DFT results

* TiVO4 (titanium vanadium oxide) in P-421m: PBE+U maximum site-projected spin moment 1.013 Bohr magnetons
* MgGdGa intermetallic in P-62m: PBEsol maximum site-projected spin moment 6.971 Bohr magnetons
* CrF3 (chromium fluoride) in R-3c: PBEsol maximum site-projected spin moment 2.819 Bohr magnetons [expt.: ordered moment 3 μB (rhombohedral VF3 type, for Cr, neutron diffraction)]
* Al2NP in R3m, Ge substituting for P, 7.69% Ge: HSE06 maximum site-projected spin moment 0.185 Bohr magnetons
* NbV2MoO6 in R3: PBEsol (remark: doubtful) maximum site-projected spin moment 1.576 Bohr magnetons
* cubic perovskite KNiF3: PBE (remark: not the ground state) maximum site-projected spin moment 1.742 Bohr magnetons [expt.: ordered moment 2.2 μB (cubic, for Ni, 4.2 K)]
* ilmenite NiTiO3 in R-3, (0001) surface, 9.2 Å film: HSE03 maximum site-projected spin moment 1.699 Bohr magnetons
* Bi2O2Se in I4/mmm, P_Se defect, sublattice concentration 1/5: PBE maximum site-projected spin moment 0.231 Bohr magnetons
* Cu2ReBr6 (copper rhenium bromide) in R-3, two-dimensional structure, 2-layer-thick film: rev-vdW-DF2 maximum site-projected spin moment 2.166 Bohr magnetons
* CoNiBr4 (cobalt nickel bromide) in C2/m, two-dimensional structure, 2-layer-thick film: PBE maximum site-projected spin moment 2.455 Bohr magnetons
* CrTaO4 (chromium tantalum oxide) in I41md, (110) facet, 7.0 Å thick: PBEsol maximum site-projected spin moment 2.271 Bohr magnetons
* Cr23C6-type Ni23B6, Pt_Ni defect (next to 4 Ni), sublattice concentration 1/23: PBE maximum site-projected spin moment 0.453 Bohr magnetons
* brucite-type H2FeO2, two-dimensional structure, 1-layer slab: rev-vdW-DF2 maximum site-projected spin moment 3.614 Bohr magnetons
* ordered Ga1.5Al0.5O3 in Cm, Pb_Ga defect (site 2 of 3), sublattice concentration 1/9: PBE maximum site-projected spin moment 0.174 Bohr magnetons
* HfTiV2O8 (hafnium titanium vanadium oxide) in Cm: PBEsol maximum site-projected spin moment 0.652 Bohr magnetons
* Fe4TeSeO12 in Cmmm: HSEsol maximum site-projected spin moment 0.889 Bohr magnetons